Relaxed structures from a DFT study of Al(CH3CH(CH2)CH3)3 adsorbed on Al/Ni-terminated NiAl(110) precovered with 1.8 CH3CH(CH2)CH3 per nm²

They can include metastable forms and reference structures, such as a clean host or a free molecule. Learned potentials proposed many of the starting structures, and made any amorphous part.

A slab (Al56C12H27Ni56), relaxed in rev-vdW-DF2 with the first 56 atoms held:
151
Lattice="14.112 0 0 -4.704 11.6418 0 0 0 25" pbc="T T F"
Ni 0 0 6
Ni 7.056 0 6
Al 4.704 0.832 6
Al 11.76 0.832 6
Ni 2.352 1.663 6
Ni 9.408 1.663 6
Al 0 2.495 6
Al 7.056 2.495 6
Ni 4.704 3.326 6
Ni 11.76 3.326 6
Al 2.352 4.158 6
Al 9.408 4.158 6
Ni 0 4.989 6
Ni 7.056 4.989 6
Al -2.352 5.821 6
Al 4.704 5.821 6
Ni 2.352 6.652 6
Ni 9.408 6.652 6
Al 0 7.484 6
Al 7.056 7.484 6
Ni -2.352 8.316 6
Ni 4.704 8.316 6
Al 2.352 9.147 6
Al 9.408 9.147 6
Ni 0 9.979 6
Ni 7.056 9.979 6
Al -2.352 10.81 6
Al 4.704 10.81 6
Ni 3.528 0 8.037
Ni 10.584 0 8.037
Al 1.176 0.832 8.037
Al 8.232 0.832 8.037
Ni 5.88 1.663 8.037
Ni 12.936 1.663 8.037
Al 3.528 2.495 8.037
Al 10.584 2.495 8.037
Ni 1.176 3.326 8.037
Ni 8.232 3.326 8.037
Al -1.176 4.158 8.037
Al 5.88 4.158 8.037
Ni 3.528 4.989 8.037
Ni 10.584 4.989 8.037
Al 1.176 5.821 8.037
Al 8.232 5.821 8.037
Ni -1.176 6.652 8.037
Ni 5.88 6.652 8.037
Al 3.528 7.484 8.037
Al 10.584 7.484 8.037
Ni 1.176 8.316 8.037
Ni 8.232 8.316 8.037
Al -1.176 9.147 8.037
Al 5.88 9.147 8.037
Ni -3.528 9.979 8.037
Ni 3.528 9.979 8.037
Al 1.176 10.81 8.037
Al 8.232 10.81 8.037
Ni 2.352 1.64 10.041
Ni 9.423 1.659 10.028
Al 7.083 2.507 10.03
Ni 4.713 3.329 10.028
Ni 11.759 3.318 10.038
Al 2.343 4.137 10.046
Ni -0.026 4.989 10.05
Ni 7.069 5 10.042
Ni 2.375 6.65 10.045
Ni 9.395 6.631 10.007
Al 7.063 7.49 10.048
Al 9.397 9.139 10.04
Al 2.371 9.15 10.047
Ni 7.059 9.986 10.032
Ni 9.406 11.636 10.029
Al 4.702 0.813 10.105
Al 11.764 0.831 10.069
Al -0.002 2.487 10.066
Al 9.414 4.149 10.062
Al -2.35 5.816 10.09
Al 4.722 5.811 10.056
Al 0.002 7.477 10.121
Ni -2.345 8.308 10.076
Ni 4.706 8.314 10.06
Al -2.333 10.804 10.089
Al 4.706 10.812 10.078
Ni 2.339 11.632 10.11
Ni 0.018 9.943 10.219
Ni 5.965 1.8 11.941
Ni -3.587 9.958 11.947
Ni 12.932 1.645 11.998
Ni 1.166 3.285 11.991
Ni 8.243 3.338 11.991
Ni 3.54 4.969 11.956
Ni 10.557 4.956 11.996
Ni 5.918 6.673 11.974
Ni 1.337 8.298 11.997
Ni 8.222 8.313 11.977
Ni 3.559 9.992 12.026
Ni 5.904 11.64 12.001
Al 3.524 2.514 12.121
Al 1.202 5.745 12.09
Ni -1.197 6.569 12.089
Al 10.506 7.445 12.089
Ni -1.223 11.616 12.081
Al 1.153 0.809 12.187
Al 8.282 0.852 12.158
Al 10.584 2.483 12.208
Al -1.19 4.107 12.194
Al 5.89 4.212 12.195
Al 8.236 5.818 12.21
Al 3.601 7.429 12.173
Al -1.259 9.074 12.242
Al 5.922 9.157 12.168
Al 8.229 10.803 12.206
Al 1.179 10.878 12.245
C 2.678 8.494 13.804
H -0.931 6.841 13.909
C -1.223 7.938 14.006
H 1.572 8.569 13.956
H 3.036 9.524 14.029
H -0.83 11.506 13.961
C 0.28 11.285 14.062
H 5.841 1.63 14.236
H 10.75 7.762 14.393
H 3.838 6.702 14.451
H -0.334 8.325 14.536
H 0.267 10.349 14.65
H -2.773 10.133 14.79
H 7.627 0.012 14.886
C 5.577 0.785 14.914
C 3.249 7.528 14.906
H 1.439 6.304 15.002
C -2.43 7.985 14.964
H 5.022 8.753 15.258
H 3.651 1.685 15.415
C 6.862 0.343 15.61
H -2.252 5.901 15.587
C -2.619 9.372 15.573
C 2.11 6.864 15.677
C 4.199 8.29 15.828
C 4.557 1.315 15.923
C -2.311 6.904 16.041
H 7.297 1.163 16.2
H 1.506 7.619 16.208
H -3.492 9.392 16.242
H -1.732 9.662 16.162
H 1.957 11.141 16.292
H 2.503 6.151 16.417
H 3.664 9.092 16.361
H 4.975 2.144 16.516
H 4.248 0.518 16.621
H -1.403 7.059 16.646
H 4.645 7.614 16.573
H 10.933 6.92 16.718

A slab (Al56C12H27Ni56), relaxed in rev-vdW-DF2 with the first 56 atoms held:
151
Lattice="14.112 0 0 -4.704 11.6418 0 0 0 25" pbc="T T F"
Ni 0 0 6
Ni 7.056 0 6
Al 4.704 0.832 6
Al 11.76 0.832 6
Ni 2.352 1.663 6
Ni 9.408 1.663 6
Al 0 2.495 6
Al 7.056 2.495 6
Ni 4.704 3.326 6
Ni 11.76 3.326 6
Al 2.352 4.158 6
Al 9.408 4.158 6
Ni 0 4.989 6
Ni 7.056 4.989 6
Al -2.352 5.821 6
Al 4.704 5.821 6
Ni 2.352 6.652 6
Ni 9.408 6.652 6
Al 0 7.484 6
Al 7.056 7.484 6
Ni -2.352 8.316 6
Ni 4.704 8.316 6
Al 2.352 9.147 6
Al 9.408 9.147 6
Ni 0 9.979 6
Ni 7.056 9.979 6
Al -2.352 10.81 6
Al 4.704 10.81 6
Ni 3.528 0 8.037
Ni 10.584 0 8.037
Al 1.176 0.832 8.037
Al 8.232 0.832 8.037
Ni 5.88 1.663 8.037
Ni 12.936 1.663 8.037
Al 3.528 2.495 8.037
Al 10.584 2.495 8.037
Ni 1.176 3.326 8.037
Ni 8.232 3.326 8.037
Al -1.176 4.158 8.037
Al 5.88 4.158 8.037
Ni 3.528 4.989 8.037
Ni 10.584 4.989 8.037
Al 1.176 5.821 8.037
Al 8.232 5.821 8.037
Ni -1.176 6.652 8.037
Ni 5.88 6.652 8.037
Al 3.528 7.484 8.037
Al 10.584 7.484 8.037
Ni 1.176 8.316 8.037
Ni 8.232 8.316 8.037
Al -1.176 9.147 8.037
Al 5.88 9.147 8.037
Ni -3.528 9.979 8.037
Ni 3.528 9.979 8.037
Al 1.176 10.81 8.037
Al 8.232 10.81 8.037
Ni 2.355 1.635 10.043
Ni 9.424 1.667 10.03
Al 7.081 2.511 10.034
Ni 4.714 3.322 10.023
Ni 11.758 3.32 10.036
Al 2.343 4.131 10.044
Ni -0.032 4.982 10.04
Ni 7.069 4.999 10.039
Ni 9.393 6.633 10.007
Al 7.057 7.489 10.05
Al 9.396 9.139 10.038
Ni 7.061 9.983 10.031
Al 4.723 10.828 10.037
Ni -4.702 11.634 10.03
Ni 7.04 0.003 10.086
Al 4.704 0.805 10.104
Al 11.769 0.833 10.067
Al -0.002 2.482 10.063
Al 9.415 4.153 10.062
Al -2.351 5.817 10.091
Al 4.72 5.815 10.063
Ni 2.38 6.648 10.066
Al 0.001 7.473 10.115
Ni -2.346 8.309 10.074
Ni 4.698 8.317 10.08
Al 2.366 9.144 10.068
Al -2.326 10.803 10.097
Ni 0.016 9.939 10.22
Ni 5.957 1.787 11.941
Ni 3.541 4.957 11.947
Ni -3.59 9.956 11.945
Ni 3.608 10.062 11.946
Ni 10.602 0.004 11.99
Ni 12.935 1.641 11.998
Ni 1.165 3.269 11.989
Ni 8.244 3.342 11.991
Ni 10.56 4.958 11.996
Ni 5.916 6.669 11.981
Ni 1.311 8.263 12.007
Ni 8.217 8.312 11.975
Al 3.526 2.509 12.125
Al 1.191 5.718 12.074
Ni -1.193 6.571 12.091
Al 10.505 7.446 12.087
Ni -1.188 11.613 12.095
Al 1.164 0.799 12.187
Al 8.276 0.867 12.163
Al 10.588 2.487 12.207
Al -1.19 4.105 12.194
Al 5.889 4.204 12.191
Al 8.235 5.819 12.211
Al -1.262 9.07 12.239
Al 5.917 9.163 12.177
Al 8.226 10.803 12.204
Al 3.604 7.44 12.251
Al 1.214 10.835 12.256
H -0.943 6.84 13.933
H 1.497 8.312 13.923
C -1.27 7.926 14.007
C 2.609 8.112 13.972
H -0.834 11.513 13.958
C 0.272 11.26 14.052
H 5.885 1.577 14.268
H 3.026 9.081 14.301
H 10.692 7.741 14.354
H -0.404 8.357 14.539
H 0.237 10.313 14.622
H 2.645 6.047 14.671
H 5.003 6.88 14.741
H -2.839 10.113 14.76
C 5.601 0.724 14.927
C -2.496 7.966 14.941
H 2.911 11.506 14.872
C 2.844 7.056 15.086
H 3.703 1.664 15.46
C -2.7 9.352 15.546
C 6.874 0.224 15.606
H -2.312 5.883 15.566
C 4.298 7.093 15.561
C 4.599 1.255 15.954
C -2.404 6.883 16.019
H 0.841 7.17 15.961
H 4.546 8.089 15.966
H 7.348 1.02 16.199
H -3.588 9.371 16.196
H -1.826 9.642 16.153
C 1.892 7.278 16.266
H 1.941 11.025 16.284
H 4.469 6.349 16.353
H 4.271 0.448 16.63
H 5.043 2.055 16.568
H 10.814 6.886 16.66
H -1.525 7.05 16.663
H 2.025 8.289 16.687
H 2.086 6.549 17.069

A slab (Al56C12H27Ni56), relaxed in rev-vdW-DF2 with the first 56 atoms held:
151
Lattice="14.112 0 0 -4.704 11.6418 0 0 0 25" pbc="T T F"
Ni 0 0 6
Ni 7.056 0 6
Al 4.704 0.832 6
Al 11.76 0.832 6
Ni 2.352 1.663 6
Ni 9.408 1.663 6
Al 0 2.495 6
Al 7.056 2.495 6
Ni 4.704 3.326 6
Ni 11.76 3.326 6
Al 2.352 4.158 6
Al 9.408 4.158 6
Ni 0 4.989 6
Ni 7.056 4.989 6
Al -2.352 5.821 6
Al 4.704 5.821 6
Ni 2.352 6.652 6
Ni 9.408 6.652 6
Al 0 7.484 6
Al 7.056 7.484 6
Ni -2.352 8.316 6
Ni 4.704 8.316 6
Al 2.352 9.147 6
Al 9.408 9.147 6
Ni 0 9.979 6
Ni 7.056 9.979 6
Al -2.352 10.81 6
Al 4.704 10.81 6
Ni 3.528 0 8.037
Ni 10.584 0 8.037
Al 1.176 0.832 8.037
Al 8.232 0.832 8.037
Ni 5.88 1.663 8.037
Ni 12.936 1.663 8.037
Al 3.528 2.495 8.037
Al 10.584 2.495 8.037
Ni 1.176 3.326 8.037
Ni 8.232 3.326 8.037
Al -1.176 4.158 8.037
Al 5.88 4.158 8.037
Ni 3.528 4.989 8.037
Ni 10.584 4.989 8.037
Al 1.176 5.821 8.037
Al 8.232 5.821 8.037
Ni -1.176 6.652 8.037
Ni 5.88 6.652 8.037
Al 3.528 7.484 8.037
Al 10.584 7.484 8.037
Ni 1.176 8.316 8.037
Ni 8.232 8.316 8.037
Al -1.176 9.147 8.037
Al 5.88 9.147 8.037
Ni -3.528 9.979 8.037
Ni 3.528 9.979 8.037
Al 1.176 10.81 8.037
Al 8.232 10.81 8.037
Ni 2.356 1.633 10.047
Ni 9.424 1.669 10.031
Al 7.081 2.514 10.033
Ni 4.715 3.321 10.022
Ni 11.757 3.319 10.036
Al 2.342 4.132 10.042
Ni -0.033 4.985 10.042
Ni 7.07 5.004 10.037
Ni 9.391 6.635 10.008
Al 9.395 9.139 10.039
Ni 7.057 9.98 10.036
Al 4.726 10.83 10.029
Ni 9.41 11.633 10.03
Ni 7.041 0.009 10.079
Al 4.703 0.805 10.103
Al 11.769 0.833 10.066
Al -0.002 2.483 10.064
Al 9.415 4.155 10.061
Al 4.719 5.818 10.063
Al 11.759 5.817 10.091
Ni 2.384 6.649 10.069
Al 0.005 7.476 10.117
Al 7.053 7.491 10.051
Ni -2.347 8.308 10.073
Ni 4.693 8.317 10.085
Al 2.366 9.146 10.069
Al -2.327 10.803 10.099
Ni 0.015 9.941 10.216
Ni 5.958 1.788 11.939
Ni 3.543 4.952 11.943
Ni -3.593 9.954 11.947
Ni 3.611 10.075 11.931
Ni 10.598 0.003 11.988
Ni 12.933 1.641 11.998
Ni 1.166 3.273 11.989
Ni 8.246 3.345 11.99
Ni 10.557 4.96 11.996
Ni 5.91 6.673 11.983
Ni 1.317 8.284 12.012
Ni 8.212 8.315 11.977
Al 3.524 2.51 12.121
Al 1.193 5.723 12.074
Ni -1.191 6.571 12.086
Al 10.503 7.447 12.089
Ni -1.183 11.617 12.101
Al 1.162 0.799 12.185
Al 8.275 0.871 12.165
Al 10.589 2.488 12.207
Al -1.19 4.105 12.191
Al 5.895 4.204 12.178
Al 8.232 5.822 12.213
Al -1.264 9.07 12.235
Al 5.903 9.16 12.192
Al 8.223 10.804 12.205
Al 3.588 7.426 12.296
Al 1.215 10.839 12.254
H -0.928 6.82 13.909
H 1.53 8.56 13.889
H -0.872 11.548 13.942
C -1.252 7.91 13.991
C 2.523 8.03 14.008
C 0.234 11.284 14.031
H 5.888 1.583 14.239
H 10.72 7.706 14.373
H 3.16 8.852 14.387
H -0.375 8.326 14.515
H 3.96 5.617 14.576
H 0.186 10.341 14.607
H 1.576 6.236 14.772
H -2.827 10.085 14.766
C 5.573 0.746 14.904
C -2.462 7.941 14.945
H 2.855 11.466 14.892
C 2.331 6.973 15.12
H 3.688 1.741 15.389
C 3.617 6.211 15.439
C 6.822 0.224 15.61
H -2.26 5.86 15.567
C -2.669 9.327 15.551
H 4.428 6.911 15.705
C 4.567 1.317 15.905
C -2.337 6.86 16.022
H -1.79 9.626 16.146
H 7.313 1.02 16.19
H 0.873 8.207 16.21
H -3.548 9.339 16.215
H 3.467 5.524 16.285
H 1.855 11.048 16.303
C 1.797 7.639 16.396
H 5.019 2.116 16.514
H 4.207 0.529 16.588
H -1.436 7.027 16.636
H 10.901 6.864 16.691
H 2.545 8.34 16.799
H 1.583 6.889 17.174

A slab (Al56C12H27Ni56), relaxed in rev-vdW-DF2 with the first 56 atoms held:
151
Lattice="14.112 0 0 -4.704 11.6418 0 0 0 25" pbc="T T F"
Ni 0 0 6
Ni 7.056 0 6
Al 4.704 0.832 6
Al 11.76 0.832 6
Ni 2.352 1.663 6
Ni 9.408 1.663 6
Al 0 2.495 6
Al 7.056 2.495 6
Ni 4.704 3.326 6
Ni 11.76 3.326 6
Al 2.352 4.158 6
Al 9.408 4.158 6
Ni 0 4.989 6
Ni 7.056 4.989 6
Al -2.352 5.821 6
Al 4.704 5.821 6
Ni 2.352 6.652 6
Ni 9.408 6.652 6
Al 0 7.484 6
Al 7.056 7.484 6
Ni -2.352 8.316 6
Ni 4.704 8.316 6
Al 2.352 9.147 6
Al 9.408 9.147 6
Ni 0 9.979 6
Ni 7.056 9.979 6
Al -2.352 10.81 6
Al 4.704 10.81 6
Ni 3.528 0 8.037
Ni 10.584 0 8.037
Al 1.176 0.832 8.037
Al 8.232 0.832 8.037
Ni 5.88 1.663 8.037
Ni 12.936 1.663 8.037
Al 3.528 2.495 8.037
Al 10.584 2.495 8.037
Ni 1.176 3.326 8.037
Ni 8.232 3.326 8.037
Al -1.176 4.158 8.037
Al 5.88 4.158 8.037
Ni 3.528 4.989 8.037
Ni 10.584 4.989 8.037
Al 1.176 5.821 8.037
Al 8.232 5.821 8.037
Ni -1.176 6.652 8.037
Ni 5.88 6.652 8.037
Al 3.528 7.484 8.037
Al 10.584 7.484 8.037
Ni 1.176 8.316 8.037
Ni 8.232 8.316 8.037
Al -1.176 9.147 8.037
Al 5.88 9.147 8.037
Ni -3.528 9.979 8.037
Ni 3.528 9.979 8.037
Al 1.176 10.81 8.037
Al 8.232 10.81 8.037
Ni 0.002 0.013 10.03
Ni 9.41 1.661 10.017
Al 7.057 2.499 10.014
Ni 4.704 3.334 10.021
Ni 2.359 6.65 10.015
Ni -2.34 8.34 10.049
Ni 4.701 8.317 10.035
Al 2.37 9.154 10.037
Al 9.393 9.161 10.025
Ni 7.047 9.994 10.034
Al 4.697 0.82 10.091
Al 11.763 0.844 10.063
Ni 2.357 1.658 10.055
Al -0.006 2.506 10.063
Ni 11.747 3.349 10.058
Al 2.34 4.157 10.058
Al 9.412 4.167 10.093
Ni -0.033 5.008 10.066
Ni 7.08 5.005 10.089
Al 4.706 5.823 10.057
Al 11.736 5.829 10.123
Ni 9.359 6.632 10.062
Al -0.017 7.483 10.084
Al 7.04 7.497 10.062
Al -2.329 10.831 10.102
Al 4.702 10.816 10.059
Ni 2.321 11.638 10.089
Ni 0.011 9.973 10.163
Ni 5.929 1.758 11.94
Ni 8.183 3.248 11.945
Ni 1.28 8.32 11.918
Ni -3.59 9.998 11.944
Ni 12.934 1.669 11.995
Ni 1.161 3.323 11.994
Ni 3.537 5.011 11.979
Ni 5.872 6.67 11.987
Al 10.526 7.535 12.024
Ni 8.205 8.364 11.952
Ni 3.539 9.972 11.984
Ni 5.885 11.624 11.984
Ni 3.549 0.026 12.108
Al 10.585 2.448 12.137
Al 3.514 2.552 12.127
Ni 10.533 4.982 12.115
Al 1.221 5.803 12.127
Ni -1.165 6.627 12.085
Al 1.164 0.84 12.182
Al 8.264 0.809 12.155
Al -1.187 4.139 12.185
Al 5.855 4.193 12.157
Al 3.548 7.486 12.211
Al -1.247 9.12 12.226
Al 5.873 9.151 12.203
Al 8.22 10.83 12.199
Al 8.189 5.876 12.312
Al 1.215 10.789 12.306
H -0.861 6.854 13.873
H 10.347 5.088 13.978
C 9.24 5.34 14.042
C -1.118 7.963 13.976
C 0.181 11.354 14.031
H -0.922 11.624 13.959
H 5.879 1.638 14.229
H 8.246 3.419 14.249
H 10.891 7.742 14.435
H -0.185 8.319 14.453
H 9.261 6.302 14.59
H 0.138 10.411 14.604
H -2.729 10.142 14.757
C 5.545 0.81 14.896
C 8.582 4.248 14.915
H 6.608 5.203 14.916
H 2.815 11.499 14.898
C -2.289 8.016 14.98
H 3.681 1.847 15.373
H 10.445 3.209 15.391
C 6.782 0.267 15.609
C 7.347 4.797 15.627
C -2.518 9.411 15.555
H -1.985 5.968 15.683
C 4.547 1.405 15.893
C 9.579 3.653 15.911
C -2.091 6.984 16.094
H -1.631 9.755 16.113
H 7.278 1.053 16.198
H 6.853 4.013 16.223
H -3.374 9.411 16.247
H 7.629 5.616 16.311
H 1.799 11.093 16.298
H 5.013 2.195 16.502
H 9.112 2.863 16.52
H 4.168 0.626 16.576
H 9.958 4.431 16.594
H -1.179 7.212 16.669
H 11.17 6.983 16.793

A slab (Al57C24H54Ni56), relaxed in rev-vdW-DF2 with the first 56 atoms held:
191
Lattice="14.112 0 0 -4.704 11.6418 0 0 0 27.5" pbc="T T F"
Ni 0 0 6
Ni 7.056 0 6
Al 4.704 0.832 6
Al 11.76 0.832 6
Ni 2.352 1.663 6
Ni 9.408 1.663 6
Al 0 2.495 6
Al 7.056 2.495 6
Ni 4.704 3.326 6
Ni 11.76 3.326 6
Al 2.352 4.158 6
Al 9.408 4.158 6
Ni 0 4.989 6
Ni 7.056 4.989 6
Al -2.352 5.821 6
Al 4.704 5.821 6
Ni 2.352 6.652 6
Ni 9.408 6.652 6
Al 0 7.484 6
Al 7.056 7.484 6
Ni -2.352 8.316 6
Ni 4.704 8.316 6
Al 2.352 9.147 6
Al 9.408 9.147 6
Ni 0 9.979 6
Ni 7.056 9.979 6
Al -2.352 10.81 6
Al 4.704 10.81 6
Ni 3.528 0 8.037
Ni 10.584 0 8.037
Al 1.176 0.832 8.037
Al 8.232 0.832 8.037
Ni 5.88 1.663 8.037
Ni 12.936 1.663 8.037
Al 3.528 2.495 8.037
Al 10.584 2.495 8.037
Ni 1.176 3.326 8.037
Ni 8.232 3.326 8.037
Al -1.176 4.158 8.037
Al 5.88 4.158 8.037
Ni 3.528 4.989 8.037
Ni 10.584 4.989 8.037
Al 1.176 5.821 8.037
Al 8.232 5.821 8.037
Ni -1.176 6.652 8.037
Ni 5.88 6.652 8.037
Al 3.528 7.484 8.037
Al 10.584 7.484 8.037
Ni 1.176 8.316 8.037
Ni 8.232 8.316 8.037
Al -1.176 9.147 8.037
Al 5.88 9.147 8.037
Ni -3.528 9.979 8.037
Ni 3.528 9.979 8.037
Al 1.176 10.81 8.037
Al 8.232 10.81 8.037
Ni 7.068 0.037 10.005
Al 4.715 0.856 10.042
Ni 4.708 3.34 10.016
Al 2.344 4.176 10.038
Ni -0.018 4.99 10.006
Ni 7.056 4.991 10.012
Al 11.731 5.813 10.015
Ni 9.385 6.671 10.012
Al 7.041 7.503 10.037
Ni 7.04 9.985 9.998
Al 4.7 10.834 10.045
Ni 0.01 0.012 10.073
Al 11.746 0.832 10.051
Ni 2.332 1.66 10.082
Ni 9.416 1.712 10.099
Al -0.019 2.504 10.053
Al 7.056 2.512 10.066
Ni 11.704 3.304 10.093
Al 9.39 4.167 10.062
Al 4.694 5.842 10.074
Ni 2.381 6.713 10.139
Al -0.004 7.491 10.089
Ni -2.349 8.338 10.125
Ni 4.666 8.323 10.111
Al 2.335 9.171 10.102
Al 9.407 9.165 10.081
Ni -0.027 9.98 10.097
Al -2.366 10.823 10.093
Ni 10.562 4.995 11.949
Ni -1.282 6.524 11.933
Ni 3.614 0.073 11.952
Ni 10.555 0.059 11.976
Ni 5.866 1.723 11.997
Ni 12.898 1.653 11.956
Ni 1.17 3.321 11.965
Ni 8.216 3.392 12.043
Ni 3.502 4.994 11.958
Ni 5.9 6.709 11.952
Ni 8.182 8.323 11.974
Ni 3.558 10.052 11.98
Al 3.528 2.557 12.138
Al -1.171 4.114 12.14
Al 5.872 4.218 12.143
Al 1.149 5.778 12.094
Al 8.205 5.85 12.138
Al 10.514 7.472 12.135
Ni 1.189 8.327 12.056
Ni -3.561 9.965 12.063
Al 8.159 10.813 12.127
Al 1.227 10.886 12.108
Al 1.141 0.862 12.239
Al 8.221 0.882 12.165
Al -1.166 9.135 12.219
Al 5.89 9.208 12.152
Al 3.535 7.541 12.52
Al 10.552 2.513 12.657
H 0.859 8.377 13.9
H -3.211 10.226 13.888
C -3.021 11.345 13.909
H -1.206 6.641 14.003
C -0.256 8.6 14.004
H -1.937 11.411 14.146
H 5.839 1.776 14.212
Al 8.261 3.706 14.434
C 3.848 7.162 14.52
H 10.743 0.072 14.607
H 4.936 6.984 14.635
H -0.232 9.506 14.64
H 4.093 9.978 14.606
H 1.293 2.363 14.738
C 10.835 2.84 14.694
H 11.29 3.848 14.73
H 3.373 6.174 14.677
H 8.121 6.266 14.656
H 13.933 0.333 14.802
H 12.647 1.719 14.752
H 9.765 5.686 14.83
C -0.877 7.403 14.76
H -2.897 8.236 14.872
C 0.875 0.241 15.119
H 0.998 6.336 15.12
C 8.733 5.514 15.201
H 8.07 1.304 15.285
C 5.997 1.917 15.315
H 5.419 4.032 15.262
C 11.758 1.836 15.402
H 9.947 2.907 15.367
H 2.325 8.437 15.383
C 1.389 1.616 15.545
C 7.482 2.212 15.524
H 4.056 2.92 15.469
C -2.123 7.812 15.533
C 11.094 0.475 15.574
C 3.376 8.161 15.587
C 4.196 9.448 15.569
H 1.469 11.405 15.607
C 5.11 3.085 15.741
C 0.114 6.689 15.677
H 5.269 9.232 15.717
H 4.505 0.376 15.768
H 2.453 1.549 15.819
C 5.564 0.606 15.975
H 9.904 9.927 16.026
H 7.082 11.38 16.014
H -2.566 6.949 16.054
H 10.219 0.553 16.241
H -0.356 5.811 16.151
H -1.874 8.574 16.289
C -3.791 10.909 16.3
H 0.843 1.992 16.421
H 3.877 10.138 16.367
H 0.465 7.362 16.476
H 7.669 2.421 16.597
H 6.572 6.486 16.581
H -2.756 10.758 16.649
H 12.757 3.33 16.655
C 8.662 5.874 16.697
C 12.218 2.375 16.761
H 5.158 3.239 16.832
H 9.037 6.913 16.8
H 2.843 6.587 17.017
C 3.426 7.52 16.981
H 5.691 0.658 17.07
H -4.377 11.301 17.146
H 6.813 4.843 17.213
H 10.602 4.998 17.204
C 7.224 5.864 17.213
H 12.882 1.659 17.271
H 4.465 7.275 17.255
H 11.351 2.547 17.419
H 9.214 3.938 17.539
C 9.56 4.985 17.558
H 3.028 8.206 17.747
H 7.166 6.248 18.244
H 9.555 5.316 18.608
